Formula; System; Method; Remark; net Bader charge of the selenium atom under attack [e]; net Bader charge on the departing Se [e]; Bader effective charge of the O atom originating from the molecule [e]; Atoms-in-molecules (AIM) net charge of the transferred hydrogen [e]
As2Se3 in the amorphous state; reaction Se-Se + H2O → Se-OH + H-Se of one molecule with one Se-Se bond, at one 2.36 Å bond picked as typical, with the attacked Se bonded to 1 Se and 1 As, and the leaving Se to 1 Se and 1 As at an angle of 108° to the bond, with the molecule beside it, before it reacts; r2SCAN+rVV10; a learned potential made the glass; -0.13; -0.13; -1.26; 0.60